First-principles data

At the r²SCAN level, MoZn7 (Fm-3m) shows a median-to-maximum ratio of the plasma frequencies along the three principal axes of 1, a solar absorptance of a flat surface of 44 %, a visible light transmittance of a film 10 nm thick of 20 %, a quasi-static Q_LSPR (−ε_1/ε_2) at 532 nm of 0.00, a reflectivity R(λ = 532 nm) of 51 % and a reflectance contrast between polarisations at 532 nm of 0 points. At the r²SCAN+rVV10 level, hexagonal cadmium selenide shows a ΔE_f of -0.73 eV atom⁻¹. When it is measured, the formation enthalpy is -146.8 kJ/mol (α, 298.15 K, Knudsen/torsion effusion). According to r²SCAN+rVV10, La3CuSiSe7 (P63, #173) has a shear modulus of 31 GPa and a Young modulus of 80 GPa. According to Boltzmann equation in r²SCAN, AgZn2GaSe4 (I-42m) has a r2SCAN BTE coherent share of κ_lat at room temperature of 4.00 %, a κ_L,max/κ_L,min at room temperature (r2SCAN, BTE) of 1.03, a r2SCAN BTE phonon thermal conductivity κ_ph in the direction of poorest heat conduction at room temperature of 3.05 W/mK, a ⟨Γ/ω⟩ (phonon BTE, r2SCAN, 300 K) of 2.10 % and a mean phonon thermal conductivity at room temperature calculated with the r2SCAN functional of 3.1 W/mK.